Relaxed structures from a DFT study of N on O's site near the interface of SiO2 on the polar faces of GaN

They can include metastable forms and reference structures, such as a clean host or a free molecule. Learned potentials proposed many of the starting structures, and made any amorphous part.

A periodic cell (Ga79H6N76O72Si33, charge +2, net moment 1 μB), relaxed in r2SCAN:
266
Lattice="11.4786 0 0 -0.4415 11.4701 0 0.483 -0.349 25.1699" pbc="T T T"
N 8.371 7.08 0.44
N 5.35 8.05 0.489
N 4.456 11.061 0.599
N 9.314 4.106 0.714
N 6.159 4.873 0.712
N 3.12 5.755 0.703
N 1.808 0.309 0.758
N 10.246 1.109 0.817
N 0.944 3.4 0.806
N 0.031 6.404 0.777
N 2.151 8.752 0.787
N 10.603 9.499 0.821
N 7.598 10.31 0.81
N 7.109 1.894 0.891
N 4.018 2.666 0.963
Ga 7.942 5.354 1.349
Ga 4.904 6.228 1.309
Ga 10.169 7.666 1.283
Ga 7.15 8.484 1.291
Ga 3.987 9.296 1.28
Ga 6.637 0.081 1.395
Ga 3.592 0.83 1.39
Ga 0.509 1.61 1.426
Ga 8.912 2.339 1.435
Ga 2.693 3.97 1.419
Ga 11.063 4.658 1.412
Ga 5.788 3.152 1.513
Ga 1.757 6.957 1.463
Ga 0.882 10.037 1.471
Ga 9.344 10.827 1.459
N 7.124 8.481 3.234
N 4.033 9.268 3.239
N 6.666 0.081 3.333
N 3.592 0.842 3.336
N 2.702 3.943 3.346
N 11.077 4.666 3.338
N 7.99 5.439 3.274
N 4.918 6.238 3.255
N 10.174 7.724 3.255
N 0.52 1.625 3.354
N 8.889 2.377 3.366
N 5.797 3.16 3.415
N 1.813 6.98 3.369
N 0.926 10.036 3.369
N 9.336 10.799 3.379
Ga 5.357 8.007 3.946
Ga 1.829 0.348 4.015
Ga 10.231 1.116 4.02
Ga 7.121 1.863 4.011
Ga 4.014 2.641 4.008
Ga 0.941 3.415 3.999
Ga 9.31 4.171 3.988
Ga 6.23 4.964 3.988
Ga 3.167 5.717 3.985
Ga 0.026 6.463 3.976
Ga 8.434 7.218 3.959
Ga 2.279 8.775 3.983
Ga 10.64 9.495 3.992
Ga 7.559 10.275 3.967
Ga 4.47 11.04 3.99
N 1.837 0.351 5.942
N 7.119 1.88 5.935
N 4.023 2.655 5.946
N 0.947 3.419 5.921
N 9.315 4.202 5.917
N 6.244 4.97 5.919
N 3.188 5.721 5.91
N 0.062 6.481 5.917
N 8.445 7.24 5.901
N 5.373 8.013 5.898
N 2.298 8.796 5.92
N 10.68 9.518 5.921
N 7.576 10.286 5.912
N 4.487 11.055 5.931
N 10.236 1.124 5.955
Ga 1.86 6.999 6.529
Ga 6.701 0.095 6.582
Ga 3.598 0.86 6.583
Ga 0.537 1.639 6.594
Ga 8.886 2.409 6.551
Ga 5.804 3.182 6.567
Ga 2.698 3.954 6.579
Ga 11.095 4.682 6.556
Ga 7.998 5.47 6.604
Ga 4.936 6.237 6.605
Ga 10.207 7.755 6.574
Ga 7.134 8.514 6.589
Ga 4.062 9.277 6.602
Ga 0.956 10.045 6.605
Ga 9.354 10.786 6.566
N 1.901 7.017 8.445
N 6.725 0.11 8.53
N 3.606 0.871 8.522
N 0.565 1.64 8.534
N 8.884 2.425 8.467
N 5.806 3.201 8.503
N 2.679 3.981 8.509
N 11.104 4.68 8.486
N 10.223 7.771 8.51
N 7.16 8.53 8.539
N 9.395 10.784 8.503
N 7.997 5.48 8.554
N 4.954 6.246 8.554
N 4.091 9.289 8.561
N 0.976 10.061 8.568
Ga 10.228 1.146 9.037
Ga 0.128 6.491 9.007
Ga 7.129 1.922 9.146
Ga 4.014 2.701 9.08
Ga 9.335 4.194 9.149
Ga 1.867 0.369 9.25
Ga 0.939 3.429 9.214
Ga 3.179 5.743 9.206
Ga 8.472 7.255 9.218
Ga 5.427 8.005 9.231
Ga 2.299 8.768 9.171
Ga 10.71 9.518 9.236
Ga 7.637 10.313 9.184
Ga 4.511 11.103 9.153
Ga 6.235 4.956 9.255
N 10.206 1.169 10.905
N 0.215 6.51 10.861
N 3.966 2.744 10.959
N 7.107 1.945 11.085
N 9.333 4.198 11.084
N 3.208 5.747 11.131
N 2.35 8.789 11.115
N 7.719 10.351 11.121
N 4.517 11.134 11.141
N 0.877 3.414 11.224
N 8.487 7.256 11.181
N 5.469 8.045 11.237
N 1.904 0.392 11.284
N 6.208 4.941 11.252
N 10.773 9.477 11.277
Ga 4.104 9.321 11.522
Ga 11.088 4.835 11.606
Ga 6.787 0.151 11.711
Ga 3.716 1.032 11.73
Ga 0.408 1.558 11.739
Ga 8.902 2.406 11.681
Ga 5.705 3.115 11.739
Ga 10.333 7.581 11.678
Ga 9.518 10.898 11.693
Ga 2.696 3.977 11.817
Ga 7.999 5.443 11.797
Ga 1.87 6.987 11.807
Ga 7.26 8.605 11.906
Ga 4.914 6.255 11.957
Ga 1.082 10.03 11.955
O 10.626 6.085 13.03
O 11.02 0.379 13.183
O 4.909 2.149 13.232
H 2.698 3.879 13.34
H 1.651 6.961 13.316
O 8.971 2.016 13.449
O 6.716 -0.128 13.462
O 8.188 5.372 13.593
O 7.461 8.955 13.691
O 1.51 9.845 13.706
O 4.935 6.393 13.775
Si 9.633 5.617 14.236
Si 9.885 0.971 14.26
Si 7.161 10.384 14.405
O 8.599 11.13 14.733
Si 5.037 2.561 14.818
O 3.337 8.183 14.771
O 6.133 3.775 14.863
O 10.204 4.263 14.872
Si 2.512 9.569 14.922
O 3.64 10.754 14.899
Si 4.035 6.749 15.067
O 2.875 5.602 15.209
O 9.73 6.843 15.292
O 3.622 3.05 15.434
O 10.645 1.728 15.473
O 1.065 3.556 15.585
O 5.571 1.318 15.687
O 6.2 10.311 15.725
Si 10.981 3.27 15.873
Si 2.536 4.169 15.877
Si 4.852 11.205 15.886
O 7.439 5.976 16.068
Si 6.856 4.436 16.152
Si 8.633 7.04 16.445
O 1.773 9.544 16.36
O 4.838 6.862 16.517
O 8.382 8.637 16.638
O 8.001 3.423 16.671
O 10.753 9.908 16.92
O 5.71 4.539 17.309
O 10.466 3.503 17.411
O 4.324 11.008 17.399
O 2.516 4.44 17.451
Si 9.245 9.721 17.492
Si 0.737 9.598 17.569
O 8.377 11.076 17.651
Si 5.348 6.035 17.841
O 9.205 6.591 17.894
Si 8.944 3.338 17.991
O 0.742 8.198 18.413
O 1.198 10.75 18.64
O 6.674 6.53 18.703
O 8.761 1.948 18.77
Si 5.103 -0.032 18.899
Si 8.253 0.437 18.929
Si 2.805 5.005 18.906
O 4.135 5.938 18.91
O 9.54 9.26 19.034
O 6.655 0.359 19.057
O 8.447 4.457 19.068
Si 8.21 6.06 19.056
O 4.204 1.24 19.343
O 1.574 5.892 19.472
O 2.995 3.686 19.787
Si 1.125 7.405 19.768
O 4.325 10.086 19.772
Si 1.469 -0.18 20.16
Si 3.207 2.172 20.218
O 8.886 -0.196 20.3
O 1.768 1.405 20.265
Si 9.604 10.157 20.386
O 8.691 6.649 20.489
O 2.422 8.157 20.453
O 11.02 10.902 20.655
O 11.319 7.328 20.794
Si 3.275 9.477 20.802
O 2.163 10.602 21.147
Si 9.795 7.469 21.335
O 9.385 9.02 21.511
O 3.882 2.394 21.672
O 4.359 8.684 21.962
O 5.25 0.184 22.296
Si 4.684 1.604 22.779
O 9.649 6.891 22.887
N 5.151 8.949 22.975
O 4.853 5.026 23.425
O 1.027 0.44 23.516
O 10.969 4.635 23.541
O 6.961 6.45 23.487
O 9.821 2.196 23.583
O 5.826 2.474 23.562
O 2.166 4.974 23.584
O 8.424 4.58 23.712
O 0.961 7.737 23.721
O 7.541 8.752 23.739
O 9.581 10.549 23.729
O 3.523 7.234 23.838
O 2.514 9.914 23.773
Ga 5.29 10.774 23.795
O 7.477 -0.163 23.878
O 3.556 1.082 23.902
Si 8.564 6.286 23.89
Si 6.207 7.835 23.929
Ga 10.784 0.702 24.027
Ga 6.346 4.188 23.986
Ga 0.662 5.924 23.989
Si 9.834 3.694 24.108
Si 3.536 5.592 24.088
Si 2.396 -0.028 24.162
Si 2.361 8.336 24.22
Si 8.12 10.195 24.223
H 7.556 1.501 25.037
H 1.462 3.095 24.953
H 11.076 9.208 24.969
H 4.57 2.318 25.12

A periodic cell (Ga79H6N76O72Si33, charge +2, net moment 1 μB), relaxed in r2SCAN:
266
Lattice="11.4786 0 0 -0.4415 11.4701 0 0.483 -0.349 25.1699" pbc="T T T"
N 5.216 7.97 0.418
N 8.346 7.217 0.492
N 4.389 11.048 0.536
N 9.235 4.13 0.66
N 6.113 4.918 0.716
N 3.022 5.762 0.728
N 1.752 0.347 0.773
N 7.045 1.891 0.821
N 0.874 3.414 0.804
N -0.056 6.42 0.75
N 2.054 8.779 0.809
N 10.557 9.538 0.841
N 7.526 10.316 0.786
N 10.196 1.124 0.852
N 3.97 2.69 0.973
Ga 3.919 9.287 1.247
Ga 6.573 0.083 1.339
Ga 7.909 5.415 1.267
Ga 10.118 7.712 1.314
Ga 7.019 8.509 1.27
Ga 3.554 0.846 1.369
Ga 8.848 2.372 1.398
Ga 2.614 3.957 1.435
Ga 10.968 4.667 1.376
Ga 4.835 6.202 1.366
Ga 0.446 1.634 1.455
Ga 5.754 3.181 1.481
Ga 1.643 6.978 1.484
Ga 0.817 10.088 1.5
Ga 9.269 10.845 1.467
N 7.943 5.468 3.23
N 7.04 8.498 3.219
N 3.977 9.275 3.214
N 6.608 0.095 3.29
N 3.546 0.853 3.321
N 8.83 2.394 3.341
N 11.021 4.681 3.318
N 4.853 6.24 3.283
N 10.128 7.748 3.272
N 0.469 1.639 3.374
N 5.755 3.173 3.39
N 2.644 3.951 3.352
N 1.75 6.991 3.377
N 0.873 10.059 3.389
N 9.273 10.809 3.386
Ga 8.371 7.236 3.938
Ga 1.788 0.37 4.023
Ga 10.168 1.133 4.011
Ga 7.069 1.871 3.989
Ga 3.975 2.652 3.995
Ga 0.879 3.433 4.002
Ga 9.25 4.192 3.961
Ga 6.199 4.971 3.972
Ga 3.103 5.721 3.997
Ga -0.038 6.47 3.985
Ga 5.293 8.018 3.952
Ga 2.227 8.79 3.981
Ga 10.584 9.517 4.005
Ga 7.491 10.288 3.954
Ga 4.422 11.05 3.97
N 1.8 0.36 5.948
N 10.189 1.132 5.948
N 7.075 1.883 5.918
N 3.984 2.662 5.936
N 0.904 3.429 5.922
N 9.27 4.21 5.898
N 6.206 4.975 5.908
N 3.142 5.724 5.916
N 0.017 6.488 5.921
N 8.399 7.252 5.887
N 5.325 8.018 5.899
N 2.256 8.802 5.916
N 10.636 9.529 5.928
N 7.527 10.294 5.902
N 4.446 11.06 5.917
Ga 8.84 2.419 6.539
Ga 1.818 7.005 6.529
Ga 6.658 0.102 6.577
Ga 3.564 0.867 6.582
Ga 0.492 1.646 6.588
Ga 5.767 3.186 6.558
Ga 2.659 3.954 6.58
Ga 11.048 4.687 6.553
Ga 7.959 5.48 6.593
Ga 4.896 6.239 6.602
Ga 10.16 7.764 6.571
Ga 7.091 8.522 6.584
Ga 4.02 9.285 6.601
Ga 0.915 10.053 6.603
Ga 9.306 10.796 6.562
N 1.875 7.017 8.443
N 6.693 0.113 8.527
N 3.58 0.872 8.525
N 0.531 1.64 8.528
N 8.849 2.428 8.458
N 5.777 3.199 8.496
N 2.653 3.977 8.513
N 11.073 4.68 8.48
N 7.969 5.485 8.543
N 10.19 7.774 8.509
N 7.129 8.532 8.535
N 9.361 10.785 8.5
N 4.926 6.245 8.553
N 4.06 9.291 8.559
N 0.944 10.059 8.564
Ga 10.193 1.148 9.031
Ga 0.098 6.493 8.997
Ga 7.099 1.924 9.149
Ga 3.991 2.701 9.089
Ga 9.303 4.196 9.14
Ga 1.834 0.366 9.238
Ga 0.911 3.427 9.207
Ga 6.213 4.952 9.248
Ga 3.152 5.742 9.209
Ga 8.441 7.257 9.218
Ga 5.398 8.007 9.228
Ga 2.27 8.769 9.17
Ga 10.681 9.519 9.234
Ga 7.605 10.315 9.183
Ga 4.484 11.1 9.157
N 0.201 6.507 10.848
N 10.183 1.164 10.9
N 3.955 2.733 10.975
N 7.09 1.942 11.09
N 9.316 4.197 11.072
N 3.195 5.739 11.14
N 2.329 8.783 11.109
N 7.697 10.349 11.12
N 0.863 3.407 11.215
N 6.203 4.928 11.238
N 8.469 7.256 11.184
N 5.454 8.044 11.235
N 4.499 11.122 11.154
N 1.878 0.38 11.27
N 10.759 9.473 11.287
Ga 4.081 9.305 11.537
Ga 11.073 4.828 11.587
Ga 6.77 0.15 11.72
Ga 3.681 1.013 11.699
Ga 0.39 1.556 11.729
Ga 8.886 2.407 11.679
Ga 10.319 7.573 11.671
Ga 9.5 10.895 11.689
Ga 5.693 3.112 11.766
Ga 2.678 3.968 11.828
Ga 7.987 5.439 11.8
Ga 1.852 6.983 11.805
Ga 4.919 6.243 11.937
Ga 7.244 8.607 11.916
Ga 1.074 10.024 11.969
O 10.638 6.068 13.012
O 11.043 0.386 13.169
O 4.923 2.204 13.281
H 1.63 6.982 13.315
H 2.662 3.852 13.351
O 6.738 -0.083 13.48
O 9.017 2.054 13.451
O 8.21 5.366 13.592
O 5.069 6.329 13.75
O 7.467 8.992 13.694
O 1.607 9.854 13.704
Si 9.656 5.617 14.229
Si 9.927 1 14.254
Si 7.188 10.425 14.413
O 3.535 8.207 14.623
O 8.635 11.162 14.726
Si 5.073 2.593 14.868
O 6.221 3.756 14.91
O 10.23 4.281 14.899
Si 2.615 9.52 14.906
Si 4.169 6.757 15.017
O 3.666 10.762 15.001
O 2.953 5.669 15.146
O 9.785 6.867 15.254
O 10.724 1.752 15.448
O 3.689 3.144 15.516
O 1.127 3.618 15.582
O 5.56 1.336 15.752
O 6.259 10.357 15.754
Si 11.049 3.292 15.872
Si 2.581 4.272 15.877
Si 4.895 11.217 15.96
O 7.559 5.937 16.095
Si 6.958 4.404 16.192
O 1.905 9.283 16.343
O 4.966 6.869 16.476
Si 8.737 7.024 16.455
O 8.082 3.375 16.718
O 8.472 8.616 16.676
O 10.925 9.71 16.971
O 5.816 4.553 17.346
O 10.559 3.495 17.421
O 2.487 4.691 17.421
Si 9.402 9.645 17.529
O 4.427 10.97 17.489
Si 0.927 9.434 17.596
O 8.635 11.063 17.674
Si 5.497 6.075 17.822
O 9.357 6.562 17.882
Si 9.048 3.319 18.024
O 1.004 8.115 18.569
O 1.412 10.661 18.56
O 6.832 6.559 18.691
O 8.889 1.929 18.811
Si 2.983 5.031 18.89
O 4.283 6.006 18.892
Si 5.3 -0.116 18.98
Si 8.454 0.395 18.95
O 6.861 0.238 19.05
O 8.56 4.455 19.086
Si 8.363 6.063 19.064
O 9.651 9.175 19.073
O 4.452 1.161 19.492
O 3.316 3.605 19.529
O 1.833 5.829 19.706
Si 1.365 7.347 19.946
O 4.544 9.996 19.87
Si 1.646 -0.209 20.049
O 1.896 1.386 20.033
Si 3.337 2.139 20.136
O 9.082 -0.229 20.326
Si 9.787 10.111 20.393
O 8.875 6.655 20.487
O 11.215 10.852 20.562
O 2.638 8.119 20.699
O 11.52 7.244 20.91
Si 3.456 9.495 20.929
O 2.331 10.647 21.096
Si 9.978 7.43 21.375
O 9.633 8.998 21.551
O 3.693 2.443 21.683
O 5.346 0.447 22.336
O 5.385 8.14 22.491
N 4.589 9.242 22.474
Si 4.576 1.759 22.807
O 9.778 6.847 22.935
O 1.013 0.534 23.497
O 8.295 4.221 23.514
O 10.968 4.506 23.513
O 2.14 5.057 23.515
O 7.077 6.398 23.546
O 9.804 2.118 23.577
O 5.495 2.842 23.588
O 4.949 5.572 23.61
O 0.92 7.716 23.716
O 7.966 8.578 23.721
Ga 5.194 10.757 23.7
O 6.98 11.009 23.703
O 2.381 9.959 23.78
O 9.629 10.567 23.784
O 3.526 1.099 23.925
Ga 0.512 5.905 23.946
Si 5.617 7.143 23.85
Si 8.531 7.086 23.93
O 3.495 7.356 23.894
Si 9.712 3.651 24.006
Ga 6.551 4.295 23.953
Ga 10.789 0.722 24.062
Si 2.337 0.032 24.184
Si 3.402 5.691 24.178
Si 8.175 10.1 24.192
Si 2.244 8.408 24.258
H 7.533 1.542 24.967
H 1.375 3.075 24.95
H 11.02 9.265 24.99
H 4.536 2.4 25.131

A periodic cell (Ga79H6N76O72Si33, charge -1), relaxed in r2SCAN:
266
Lattice="11.4786 0 0 -0.4415 11.4701 0 0.483 -0.349 25.1699" pbc="T T T"
N 8.391 7.117 0.525
N 4.404 10.935 0.621
N 1.758 0.284 0.701
N 9.293 4.095 0.689
N 0.049 6.399 0.714
N 5.332 7.893 0.721
N 0.922 3.359 0.837
N 6.163 4.773 0.767
N 3.14 5.624 0.751
N 10.601 9.473 0.786
N 7.568 10.272 0.807
N 10.207 1.094 0.867
N 7.084 1.824 0.863
N 3.993 2.572 0.945
N 2.245 8.695 0.875
Ga 6.585 0.008 1.299
Ga 3.558 0.723 1.315
Ga 11.043 4.653 1.334
Ga 7.931 5.346 1.267
Ga 1.801 6.964 1.348
Ga 10.183 7.648 1.252
Ga 7.105 8.46 1.325
Ga 3.958 9.188 1.348
Ga 0.948 9.927 1.314
Ga 0.481 1.566 1.426
Ga 8.869 2.336 1.402
Ga 2.675 3.885 1.43
Ga 4.908 6.1 1.401
Ga 9.323 10.786 1.416
Ga 5.765 3.068 1.511
N 10.175 7.685 3.249
N 6.643 0.038 3.308
N 3.568 0.784 3.313
N 11.06 4.631 3.307
N 7.975 5.407 3.26
N 4.905 6.158 3.343
N 1.806 6.903 3.349
N 7.112 8.445 3.285
N 4.049 9.218 3.342
N 0.904 9.999 3.32
N 0.499 1.58 3.369
N 8.858 2.348 3.361
N 5.772 3.093 3.429
N 2.687 3.871 3.368
N 9.313 10.754 3.366
Ga 9.293 4.146 3.941
Ga 0.031 6.422 3.926
Ga 8.432 7.176 3.928
Ga 2.252 8.72 3.895
Ga 10.641 9.463 3.934
Ga 7.534 10.241 3.935
Ga 1.809 0.282 3.968
Ga 10.2 1.074 3.972
Ga 7.1 1.801 3.98
Ga 3.99 2.568 3.987
Ga 0.912 3.375 3.965
Ga 6.234 4.897 3.976
Ga 3.137 5.659 3.976
Ga 5.349 7.947 3.962
Ga 4.457 10.995 3.968
N 1.817 0.307 5.932
N 10.207 1.083 5.938
N 7.1 1.834 5.931
N 0.923 3.379 5.912
N 9.299 4.162 5.902
N 6.236 4.914 5.931
N 3.166 5.667 5.926
N 0.044 6.439 5.905
N 8.432 7.197 5.9
N 5.361 7.957 5.934
N 2.271 8.747 5.896
N 10.657 9.479 5.9
N 7.555 10.249 5.912
N 4.469 11.019 5.944
N 4.002 2.605 5.95
Ga 0.509 1.596 6.545
Ga 8.866 2.373 6.515
Ga 5.785 3.131 6.545
Ga 11.074 4.646 6.522
Ga 1.84 6.958 6.492
Ga 10.193 7.715 6.536
Ga 0.936 9.993 6.549
Ga 9.335 10.746 6.527
Ga 6.683 0.054 6.56
Ga 3.575 0.814 6.561
Ga 2.676 3.903 6.554
Ga 7.986 5.429 6.578
Ga 4.919 6.181 6.588
Ga 7.122 8.473 6.565
Ga 4.033 9.228 6.556
N 1.882 6.975 8.431
N 6.705 0.076 8.529
N 3.58 0.83 8.527
N 0.53 1.605 8.508
N 8.858 2.394 8.454
N 5.781 3.16 8.502
N 2.658 3.933 8.506
N 11.083 4.643 8.472
N 7.979 5.447 8.549
N 10.201 7.735 8.499
N 7.142 8.495 8.536
N 0.948 10.012 8.54
N 9.372 10.748 8.49
N 4.935 6.2 8.558
N 4.066 9.244 8.551
Ga 10.197 1.11 9.008
Ga 0.108 6.454 8.976
Ga 7.107 1.891 9.129
Ga 3.994 2.664 9.07
Ga 9.315 4.162 9.123
Ga 2.273 8.728 9.138
Ga 4.492 11.052 9.11
Ga 1.818 0.32 9.184
Ga 0.916 3.389 9.183
Ga 6.222 4.915 9.237
Ga 3.156 5.7 9.182
Ga 8.452 7.222 9.199
Ga 5.407 7.965 9.199
Ga 10.686 9.482 9.199
Ga 7.615 10.277 9.158
N 0.194 6.478 10.838
N 10.172 1.138 10.89
N 3.945 2.695 10.973
N 7.083 1.926 11.078
N 9.313 4.179 11.069
N 3.186 5.701 11.119
N 2.319 8.752 11.098
N 7.69 10.327 11.106
N 4.493 11.084 11.13
N 1.841 0.341 11.224
N 0.856 3.38 11.209
N 6.199 4.907 11.243
N 8.466 7.238 11.179
N 5.454 8.012 11.228
N 10.749 9.451 11.284
Ga 4.076 9.267 11.501
Ga 3.632 0.948 11.576
Ga 11.068 4.806 11.582
Ga 6.759 0.13 11.681
Ga 0.378 1.537 11.716
Ga 8.877 2.388 11.66
Ga 10.316 7.553 11.653
Ga 9.49 10.872 11.666
Ga 5.685 3.093 11.77
Ga 2.671 3.936 11.828
Ga 7.985 5.421 11.792
Ga 1.85 6.948 11.782
Ga 4.899 6.216 11.915
Ga 7.24 8.591 11.903
Ga 1.061 9.995 11.943
O 10.637 6.069 13.017
O 11.054 0.429 13.183
O 4.932 2.334 13.317
H 1.636 6.947 13.294
O 6.745 -0.033 13.449
O 9.034 2.105 13.446
H 2.624 3.878 13.358
O 8.204 5.404 13.591
O 4.916 6.327 13.736
O 7.44 9.024 13.683
O 1.55 9.91 13.697
Si 9.643 5.659 14.242
Si 9.929 1.044 14.254
Si 7.176 10.467 14.39
O 3.426 8.251 14.615
O 8.627 11.2 14.706
Si 5.061 2.699 14.892
O 6.208 3.857 14.948
O 10.219 4.337 14.94
Si 2.56 9.598 14.905
Si 4.06 6.805 15.011
O 3.654 10.811 14.952
O 2.857 5.727 15.282
O 9.766 6.925 15.255
O 10.685 1.806 15.477
O 3.678 3.231 15.576
O 5.547 1.406 15.724
O 1.101 3.65 15.703
O 6.234 10.418 15.723
Si 5.313 -0.183 15.921
Si 11.01 3.342 15.93
Si 2.55 4.314 16.019
O 7.541 6.031 16.076
Si 6.918 4.516 16.229
O 4.917 6.983 16.413
O 1.858 9.431 16.352
Si 8.714 7.125 16.456
O 8.469 8.727 16.648
O 8.021 3.475 16.78
O 10.874 9.893 16.909
O 5.743 4.683 17.344
O 4.395 11.059 17.441
O 10.497 3.58 17.463
Si 9.368 9.791 17.507
O 2.474 4.664 17.587
Si 0.859 9.621 17.598
O 8.568 11.194 17.659
Si 5.407 6.216 17.778
O 9.287 6.673 17.902
Si 8.989 3.437 18.088
O 1.306 10.906 18.496
O 6.742 6.729 18.569
O 0.879 8.309 18.565
Si 5.23 0.099 18.91
O 8.875 2.045 18.878
O 4.218 6.206 18.853
O 6.802 0.45 18.976
Si 8.401 0.508 18.961
Si 2.934 5.233 19.02
O 9.655 9.331 19.039
O 8.473 4.601 19.108
Si 8.223 6.213 19.05
O 4.396 1.45 19.281
O 1.834 6.151 19.754
O 1.844 1.722 19.895
O 3.321 3.914 19.851
O 4.442 10.311 19.891
Si 1.573 0.109 19.966
Si 1.007 7.524 19.994
Si 3.346 2.341 20.164
O 8.996 -0.182 20.315
Si 9.783 10.228 20.395
O 8.474 6.899 20.475
O 11.149 11.113 20.505
O 11.068 6.991 20.578
O 2.294 11.172 21.012
O 1.614 8.56 21.083
Si 9.729 7.442 21.344
Si 3.733 10.477 21.343
O 9.717 9.063 21.51
O 3.892 2.314 21.688
O 5.256 0.096 22.071
N 3.552 9.424 22.62
Si 1.952 8.815 22.711
Si 4.734 1.497 22.776
O 9.6 6.713 22.802
O 1.213 7.563 23.404
O 5.932 8.724 23.365
O 9.734 2.208 23.547
O 1.254 10.121 23.503
O 5.975 2.143 23.554
O 4.835 4.342 23.564
O 8.293 4.326 23.61
O 10.989 4.593 23.566
O 2.264 4.916 23.583
O 1.018 1.154 23.702
O 6.955 6.407 23.723
O 9.529 10.749 23.704
O 3.612 0.808 23.801
O 4.234 6.791 23.795
O 8.366 8.566 23.814
Ga 5.084 10.265 23.759
O 6.864 11.016 23.844
Ga 0.753 5.876 23.921
Si 9.735 3.726 24.03
Ga 6.544 3.943 23.985
Si 8.485 6.983 23.956
Si 2.153 0.099 24.096
Ga 10.744 0.842 24.069
Si 3.7 5.293 24.127
Si 5.69 7.389 24.118
Si 8.138 10.115 24.18
H 11.096 9.201 24.933
H 7.506 1.45 25.007
H 1.428 2.979 24.981
H 4.568 2.275 25.103
